Task: estimate the ωB97X-D3(BJ) result for gaseous Te(OiPr)2⁻ (doublet, anion of: diisopropoxotellurium).
Answer: distance from the tellurium centre to a ligand oxygen atom 2.137 Å and O–Te–O interatomic angle 171 degrees